Calculated properties

| formula | space group | case | theory | volume [Å³ per atom] |
|---|---|---|---|---|
| RbKLi2Te2 | P4mm | - | PET-OMat-S+D3(BJ) (machine-learned potential) | 29.7 |
| Mg3ZnO4 | Pmmm | at 16 GPa | r2SCAN+rVV10 | 8.6 |
| Hg6S3SeTe2 | P3m1, no. 156 | - | LDA | 28.2 |
| TiGeO4 | I4_1/a, no. 88 | - | LDA | 9.2 |